1. a single Au adatom on W(211): PBEsol d_min(adatom–W) at the lowest-energy adsorption site 2.64 Å, perpendicular height over the clean surface's highest atom, in the most favorable site 1.39 Å, q_Bader at the most stable adsorption site -0.65 e, absolute value of the Hirshfeld-projected spin moment on the adatom, most stable site 0.00 μ_B